Within N12, the point defect V_Pt[0] (next to 6 Pt and 6 Rh) in Rh3Pt5 (I4/mmm) (rhodium-rich, 32 atoms/cell) (remark: doubtful: it includes the strain energy of another functional's geometry) is found to have a formation enthalpy of 1.65 eV. A neutral W-on-Ni antisite (next to 4 Mo and 8 W) in W3Mo3Ni2 (P4mm) (32-atom cell) was studied in r²SCAN, where its mean outward NN displacement Δr around the defect equals 0.072 Å and its largest displacement magnitude among host-lattice atoms equals 0.082 Å. Within r²SCAN, ZrNb3C3(11-20) (R3m) (7.9 Å slab) is found to have a surface energy of 2.95 J/m^2. An atomically thin sheet of NbMo2Se4Te2 (Cm) (2 monolayers) was studied in HSE06+D3(BJ), where its workfunction equals 5.52 eV. The point defect V_F[0] (site 6 of 6) in AuSb2F12 (P-1) (30-atom host supercell, chemical potentials taken from the elemental phases) was studied in rVV10, where its formation enthalpy equals 2.59 eV. Within PET-MAD-S 1.6+D3(BJ) (machine-learned potential), HfSn4SSe9 (Cm) is found to have a volume per atom of 25.7 Å3/atom. The point defect V_As[0] in La2AsSe (P4/mmm) (32 atoms/cell) was studied in r²SCAN (remark: doubtful: the average over energy may be far from the value at the Fermi level itself, and can even change the other way), where its density of states N(E) averaged over approximately EF ± 0.4 eV equals 0.481 states/eV per atom. Y3CuGa2Al3(10-10) (P-62m) (17.9 Å slab) was studied in r²SCAN, where its workfunction equals 3.23 eV. Within EAM (force field), TiAl5(010) (C2/m) (12.8 Å slab) is found to have a surface energy of 0.93 J/m^2. A neutral F interstitial in Cs2IrF6 (Fm-3m) (36-atom cell) was studied in r²SCAN, where its largest displacement magnitude among host-lattice atoms equals 1.759 Å. ZrFe4SiGe (Cmmm) was studied in HSE (remark: doubtful), where its mixing enthalpy with respect to P42/mnm ZrFe4Si2 and P42/mnm ZrFe4Ge2 equals 1.544 meV/atom. Within r²SCAN, Pd2Au3In2(100) (C2/m) (8.6 Å slab) is found to have a calculated bandgap of 0.00 eV. The point defect V_C[0] in Ti3Nb2CN4 (I4mm) (50 atoms/cell) was studied in HSE, where its density of states N(E) averaged over approximately EF ± 0.4 eV equals 0.326 states/eV per atom. WNi2 (P6/mmm) was studied in AM05, where its density of states N(E) averaged over approximately EF ± 0.2 eV equals 0.767 states/eV per atom, its average Fermi velocity equals 4.302 10⁵ m/s, its G_VRH equals 112.9 GPa, its Young's modulus E in the Hill approximation equals 298.8 GPa, its elastic constant C11 equals 477.8 GPa and its elastic constant C12 equals 224.9 GPa. Ti4Fe3Pd (P4/mmm) was studied in r²SCAN (remark: doubtful), where its density of states N(E) averaged over approximately EF ± 0.4 eV equals 0.669 states/eV per atom, its spin polarisation in the vicinity of the Fermi level equals 12.09 % and its largest local spin magnetic moment μ_spin equals 1.561 μB. The point defect Cl_Se in Hg2Zn2SeTe3 (R3m) (on 1 of 4 sublattice sites) was studied in r²SCAN, where its substitutional energy equals 0.29 eV.